Formula & Symmetry & System & Functional & Remark & Result \\
\hline
dissociation of adsorbed CCHCHCO into adsorbed CCHCHC and O on Pt(111) & - & - & rev-vdW-DF2 & this method missed its lab check & activation energy from the adsorbed reactant 2.43 eV \\
H$_{2}$O* → OH* + H* on Mo(110) precovered with 5.3 Cl/nm² & - & simulation cell of 1.12 nm² in the surface plane & harmonic transition-state theory on r²SCAN+rVV10//rev-vdW-DF2 & the same calculation in rev-vdW-DF2 missed its lab check on clean surfaces' barriers & log10(k$_{1}$/s⁻¹), forward step, T = 200 °C 6.3; log10(k$_{1}$/s⁻¹), forward step, T = 300 °C 7.4; log10(k$_{1}$/s⁻¹), forward step, T = 400 °C 8.2; log10 of the site-normalized backward rate constant in s⁻¹ at unit coverages, 300 °C -3.2 \\
hafnium zirconium oxide (HfZrO$_{4}$) & Pc, No. 7 & cobalt at the hafnium position, polar orthorhombic phase, Hf and Zr in alternate (001) planes, charge -2, spin 3/2, about C1 symmetry, nucleus: Co with 6 O at 2.08 to 2.28 Å, part of the defect and with the most spin & PBEsol on HSE06 geometries & transition-metal guests' couplings missed their lab check; the orbital term is left out, and may be large & isotropic hyperfine coupling constant of ⁵⁹Co -136 MHz; ⁵⁹Co dipolar hyperfine term A$_{dip}$ (A$_{∥}$ = A$_{iso}$ + 2A_dip) -13.1 MHz \\
pristine TiN(100) & - & ordered monolayer of the carboxylic acid C12H25NO2 (R-COOH → RCOO* + ½ H2, R = 11-aminoundecyl) & r²SCAN+rVV10 on rev-vdW-DF2 geometries & this kind of calculation missed its lab check & grafting density giving the lowest per-molecule energy (of 3.2, 3.74 and 4.48) 3.74 molecules/nm² \\